Relaxed structures from a DFT study of a free-standing 2.91 nm thick (10-10) film of Cu2Al3 (P-3m1); 25 atomic layers, both faces Al-terminated

They can include metastable forms, forms that only their symmetry keeps from distorting, and reference structures, such as a clean host or a free molecule. Many lattices were held, and may come from another functional.

A film (25 Al and 16 Cu atoms), relaxed in PBEsol:
41
Lattice="4.0963 0 0 0 4.9895 0 0 0 43.4" pbc="T T F"
Al 0 4.974 7.426
Al 2.048 1.762 8.56
Cu 2.048 4.258 8.681
Al 0 3.218 9.802
Cu 0 0.751 9.886
Al 2.048 0.005 11.057
Al 0 1.754 12.218
Cu 0 4.207 12.259
Cu 2.048 0.781 13.446
Al 2.048 3.23 13.429
Al 0 4.989 14.619
Al 2.048 1.751 15.797
Cu 2.048 4.198 15.807
Cu 0 0.788 16.989
Al 0 3.236 16.981
Al 2.048 4.988 18.16
Al 0 1.757 19.346
Cu 0 4.205 19.345
Cu 2.048 0.789 20.521
Al 2.048 3.237 20.52
Al 0 0 21.7
Al 2.048 1.753 22.88
Cu 2.048 4.201 22.879
Cu 0 0.785 24.055
Al 0 3.232 24.054
Al 2.048 0.002 25.24
Al 0 1.753 26.419
Cu 0 4.201 26.411
Cu 2.048 0.792 27.593
Al 2.048 3.239 27.603
Al 0 0.001 28.781
Al 2.048 1.76 29.971
Cu 2.048 4.209 29.954
Cu 0 0.783 31.141
Al 0 3.235 31.182
Al 2.048 4.985 32.343
Cu 0 4.238 33.514
Al 0 1.771 33.598
Cu 2.048 0.731 34.719
Al 2.048 3.227 34.84
Al 0 0.016 35.974

A film (25 Al and 16 Cu atoms), relaxed in r2SCAN:
41
Lattice="4.0963 0 0 0 4.9895 0 0 0 43.4" pbc="T T F"
Al 0 4.981 7.383
Al 2.048 1.769 8.537
Cu 2.048 4.264 8.615
Al 0 3.245 9.747
Cu 0 0.783 9.836
Al 2.048 0.006 11.001
Al 0 1.754 12.165
Cu 0 4.203 12.212
Cu 2.048 0.792 13.392
Al 2.048 3.239 13.384
Al 0 4.985 14.578
Al 2.048 1.739 15.754
Cu 2.048 4.184 15.776
Cu 0 0.79 16.954
Al 0 3.235 16.956
Al 2.048 4.98 18.14
Al 0 1.743 19.322
Cu 0 4.189 19.333
Cu 2.048 0.794 20.51
Al 2.048 3.24 20.518
Al 0 0 21.7
Al 2.048 1.75 22.882
Cu 2.048 4.195 22.89
Cu 0 0.801 24.067
Al 0 3.246 24.078
Al 2.048 0.009 25.26
Al 0 1.755 26.444
Cu 0 4.2 26.446
Cu 2.048 0.806 27.624
Al 2.048 3.25 27.646
Al 0 0.004 28.822
Al 2.048 1.751 30.016
Cu 2.048 4.198 30.008
Cu 0 0.786 31.188
Al 0 3.235 31.235
Al 2.048 4.984 32.399
Cu 0 4.206 33.564
Al 0 1.745 33.653
Cu 2.048 0.726 34.785
Al 2.048 3.22 34.863
Al 0 0.009 36.017
